First-principles data

compound  space group  system  method  remark  result
AsSb3SeTe5  Cm  -  MACE-MPA-0+D3(BJ) (machine-learned potential)  without LO-TO splitting  top optical phonon 166 cm-1
Ge2HfO8Zr  I-4m2  -  PBE  -  elastic Debye temperature 535.1 K
ClHNa2  R-3m  -  r2SCAN  -  volume 18.4 Å³/atom
Ga2SSe  -  nanosheet, uniaxially strained by -1% along a shortest lattice vector  revTPSS  doubtful  electron affinity 3.74 eV
NiSi4Ti2W  Pm  -1.2% (001) biaxial strain  PET-OMat-S (machine-learned potential)  -  energy relative to the unstrained cell 2.738 meV/atom; mean in-plane stress, positive in tension -2.415 GPa
alpha-caesium lead bromide  -  -  r2SCAN  -  computed smallest direct gap 2.040 eV
C6Si5Sn  Cm  -  SevenNet-l3i5 (machine-learned potential)  -  shear modulus (Hill average) 116.2 GPa; Young's modulus (Hill average) 292.0 GPa; Poisson's ratio (Hill average) 0.257; Vickers hardness (empirical estimate) 17.54 GPa; longitudinal speed of sound in a polycrystal 9.364 km/s; transverse speed of sound in a polycrystal 5.359 km/s
Hg3SSeTe  Imm2  -  B3LYP  -  computed band gap 0.36 eV